When a Rh substitutional on Si (RhSi) in beta-silicon nitride (charge -1, spin 1, about C1 symmetry, nucleus: Si with 4 N at 1.66 to 1.76 Å, 2.91 Å from the atom with the most spin) is calculated with r2SCAN on HSE06 geometries, the ∫(ρ↑ − ρ↓) dV over the atom's Voronoi cell is 0.018 electrons.

When a C substitutional on O next to a F substitutional on O (CO–FO) in bixbyite indium(III) oxide (charge 0, spin 1/2, about C1 symmetry, nucleus: In with 4 O at 2.11 to 2.23 Å and 1 C at 2.17 Å, 2.17 Å from the atom with the most spin) is calculated with r2SCAN on HSE06 geometries (remark: this charge is never the stable one), the ∫(ρ↑ − ρ↓) dV over the atom's Voronoi cell is 0.016 electrons.

When a W substitutional on Hf next to an Y substitutional on Hf (WHf–YHf) in baddeleyite-type hafnia (charge 0, spin 1/2, about C1 symmetry, nucleus: Hf with 7 O at 2.04 to 2.33 Å, 3.42 Å from the atom with the most spin) is calculated with r2SCAN on HSE06 geometries, the ∫(ρ↑ − ρ↓) dV over the atom's Voronoi cell is 0.010 electrons.

When Si on Y's site next to interstitial H in cubic Y2O3 (space group Ia-3) (charge +1, spin 1/2, on the Y site with 6 O at a mean 2.28 Å, about C1 symmetry, nucleus: Y with 6 O at 2.22 to 2.34 Å, 3.57 Å from the atom with the most spin) is calculated with r2SCAN on HSE06 geometries (remark: this charge is never the stable one), the ∫(ρ↑ − ρ↓) dV over the atom's Voronoi cell is 0.008 electrons.

We ran DD-PBE0 on HSE06 geometries on a Ru substitutional on Si (RuSi) in 4H-silicon carbide (4H polytype, charge +1, spin 1/2, on the hexagonal site of Si, about C1 symmetry, nucleus: Si with 4 C at 1.87 to 1.90 Å, 3.11 Å from the atom with the most spin) (remark: sensitive to the k-mesh) and found that its ∫(ρ↑ − ρ↓) dV over the atom's Voronoi cell is 0.011 electrons.

When a Pd substitutional on Al (PdAl) in aluminum nitride (charge 0, spin 3/2, about C3v symmetry, nucleus: Pd with 4 N at 2.08 to 2.10 Å, part of the defect and with the most spin) is calculated with r2SCAN on HSE06 geometries, the ∫(ρ↑ − ρ↓) dV over the atom's Voronoi cell is 1.372 electrons.

When an Al substitutional on Hf next to an interstitial H atom (Al_Hf–H_i) in ordered Hf0.5Zr0.5O2 (space group Pc, monoclinic) (polar orthorhombic phase, Hf and Zr in alternate (001) planes, charge -1, spin 1/2, about C1 symmetry, nucleus: Zr with 7 O at 2.07 to 2.25 Å, 3.54 Å from the atom with the most spin) is calculated with DFT-HSE06 (remark: this charge is never the stable one), the ∫(ρ↑ − ρ↓) dV over the atom's Voronoi cell is 0.023 electrons, the s-orbital spin population in the atom's PAW sphere is 0.005 electrons and the d-orbital spin population in the atom's PAW sphere is 0.017 electrons.

We ran DFT-HSE06 on a Sn substitutional on Hf (SnHf) in zircon-type hafnium silicate (charge +1, spin 1/2, about C1 symmetry, nucleus: Hf with 8 O at 2.05 to 2.28 Å, 2.12 Å from the atom with the most spin) and found that its ∫(ρ↑ − ρ↓) dV over the atom's Voronoi cell is -0.013 electrons, its atomic p spin population ρp (PAW sphere) is -0.001 electrons and its d-orbital spin population in the atom's PAW sphere is -0.012 electrons.

When a Cl substitutional on O next to a Ga substitutional on Zr (ClO–GaZr) in baddeleyite (zirconium dioxide) (charge -1, spin 1/2, on the O site with 3 Zr at a mean 2.09 Å, about C1 symmetry, nucleus: Zr with 7 O at 2.05 to 2.30 Å, 3.29 Å from the atom with the most spin) is calculated with DD-PBE0 on HSE06 geometries (remark: this charge is never the stable one), the ∫(ρ↑ − ρ↓) dV over the atom's Voronoi cell is 0.041 electrons.

We ran r2SCAN on HSE06 geometries on substitutional As next to substitutional S (AsSi–SSi) in silicon (charge 0, spin 1/2, about Cs symmetry, nucleus: Si with 4 Si at 2.35 to 2.36 Å, 3.84 Å from the atom with the most spin, mean of 2 alike) (remark: the cell is far too small for this state) and found that its ∫(ρ↑ − ρ↓) dV over the atom's Voronoi cell is 0.010 electrons.

We ran r2SCAN on HSE06 geometries on a N substitutional on As next to a S substitutional on As (NAs–SAs) in gallium arsenide (charge 0, spin 1/2, about Cs symmetry, nucleus: Ga with 1 N at 2.05 Å and 3 As at 2.48 to 2.51 Å, 3.38 Å from the atom with the most spin) (remark: this charge is never the stable one; probably depends on the cell's size) and found that its ∫(ρ↑ − ρ↓) dV over the atom's Voronoi cell is 0.038 electrons.

We ran DFT-HSE06 on a Hf substitutional on Al next to a Hf substitutional on Al (HfAl–HfAl) in θ-aluminum oxide (space group C2/m, monoclinic) (charge +1, spin 1/2, on the Al site with 6 O at a mean 1.93 Å and the Al site with 6 O at a mean 1.93 Å, about Cs symmetry, nucleus: Al with 4 O at 1.74 to 1.78 Å, 3.28 Å from the atom with the most spin, mean of 2 alike) and found that its ∫(ρ↑ − ρ↓) dV over the atom's Voronoi cell is 0.002 electrons, its s-orbital spin population in the atom's PAW sphere is 0.001 electrons and its atomic p spin population ρp (PAW sphere) is 0.001 electrons.

We ran DD-PBE0 on HSE06 geometries on a F substitutional on O next to a N substitutional on O (FO–NO) in cassiterite (tin dioxide) (charge +1, spin 1/2, about C2v symmetry, nucleus: Sn with 5 O at 2.03 to 2.07 Å and 1 N at 2.15 Å, 2.15 Å from the atom with the most spin) and found that its ∫(ρ↑ − ρ↓) dV over the atom's Voronoi cell is -0.005 electrons.

We ran DFT-HSE06 on substitutional Al next to substitutional S (AlGe–SGe) in germanium (at the measured lattice, charge 0, spin 1/2, about C3v symmetry, nucleus: Ge with 4 Ge at 2.45 to 2.46 Å, 9.78 Å from the atom with the most spin, mean of 3 alike) (remark: the cell is far too small for this state; sensitive to the k-mesh) and found that its ∫(ρ↑ − ρ↓) dV over the atom's Voronoi cell is 0.003 electrons and its s-orbital spin population in the atom's PAW sphere is 0.001 electrons.

When a Hf substitutional on La next to a Hf substitutional on La (HfLa–HfLa) in hexagonal lanthana (space group P-3m1, trigonal) (charge -1, spin 1/2, about C1 symmetry, nucleus: La with 7 O at 2.35 to 3.13 Å, 3.65 Å from the atom with the most spin) is calculated with r2SCAN on HSE06 geometries (remark: this charge is never the stable one; the cell is far too small for this state), the ∫(ρ↑ − ρ↓) dV over the atom's Voronoi cell is 0.133 electrons.

When a N substitutional on P next to an interstitial H atom (N_P–H_i) in indium phosphide (charge 0, spin 1/2, about C3v symmetry, nucleus: In with 4 P at 2.55 to 2.56 Å, 4.07 Å from the atom with the most spin, mean of 3 alike) is calculated with r2SCAN on HSE06 geometries, the ∫(ρ↑ − ρ↓) dV over the atom's Voronoi cell is 0.018 electrons.

When a S substitutional on O next to the Si vacancy (SO–VSi) in α-quartz silica (charge +1, spin 1/2, about C1 symmetry, nucleus: Si with 4 O at 1.59 to 1.64 Å, 2.99 Å from the atom with the most spin) is calculated with DD-PBE0 on HSE06 geometries (remark: this charge is never the stable one), the ∫(ρ↑ − ρ↓) dV over the atom's Voronoi cell is 0.004 electrons.

When a Rh substitutional on Ga (RhGa) in gallium nitride (charge 0, spin 1, about C3v symmetry, nucleus: Ga with 4 N at 1.94 to 1.96 Å, 3.22 Å from the atom with the most spin, mean of 3 alike) is calculated with DFT-HSE06, the ∫(ρ↑ − ρ↓) dV over the atom's Voronoi cell is 0.005 electrons, the s-orbital spin population in the atom's PAW sphere is 0.002 electrons and the atomic p spin population ρp (PAW sphere) is 0.004 electrons.

When a Mn substitutional on Ga (MnGa) in gallium phosphide (charge 0, spin 2, about C3v symmetry, nucleus: P with 3 Ga at 2.34 to 2.35 Å and 1 Mn at 2.40 Å, 2.4 Å from the atom with the most spin, mean of 3 alike) is calculated with DFT-HSE06, the ∫(ρ↑ − ρ↓) dV over the atom's Voronoi cell is -0.026 electrons, the s-orbital spin population in the atom's PAW sphere is -0.002 electrons, the atomic p spin population ρp (PAW sphere) is -0.043 electrons and the d-orbital spin population in the atom's PAW sphere is 0.007 electrons.

We ran DFT-HSE06 on a La substitutional on Zr next to an interstitial H atom (La_Zr–H_i) in zircon-type ZrSiO4 (charge -1, spin 1/2, about C1 symmetry, nucleus: La with 8 O at 2.31 to 2.57 Å, part of the defect, 3.74 Å from the atom with the most spin) (remark: this charge is never the stable one) and found that its ∫(ρ↑ − ρ↓) dV over the atom's Voronoi cell is 0.002 electrons, its d-orbital spin population in the atom's PAW sphere is 0.001 electrons and its f-projected spin magnetization within the atom's PAW sphere is 0.001 electrons.

We ran DFT-HSE06 on Mn on Si's site in zinc-blende SiGe (space group F-43m) (an ordered alloy, charge -1, spin 2, about Cs symmetry, nucleus: Ge with 3 Si at 2.36 to 2.40 Å and 1 Mn at 2.47 Å, 2.47 Å from the atom with the most spin, mean of 2 alike) (remark: may be spin-contaminated) and found that its ∫(ρ↑ − ρ↓) dV over the atom's Voronoi cell is -0.046 electrons, its s-orbital spin population in the atom's PAW sphere is -0.011 electrons, its atomic p spin population ρp (PAW sphere) is -0.052 electrons and its d-orbital spin population in the atom's PAW sphere is 0.007 electrons.